First-principles data

Task: estimate the HSE06 result for a complex of Mg on the Hf site and an O-site vacancy in monoclinic hafnium oxide (S = 1/2 center of charge +1 and roughly C1 symmetry, on the O site coordinated by 3 Hf at 2.08 Å on average) (remark: this charge is never the stable one).
Answer: total spin population on the Hf atoms -0.02 electrons, total spin population on the Mg atoms 0.00 electrons and total spin population on the O atoms 1.03 electrons